First-principles data

hexagonal KLa3Te4 in P6_3/mmc, no. 194, metal: K
functional: r2SCAN+rVV10
reduction limit V_red (vs. K): 0.32 V
first-step K uptake capacity: 28 mAh/g
oxidation potential vs. K metal: 1.21 V
gravimetric capacity from potassium released in the initial oxidation step: 18 mAh/g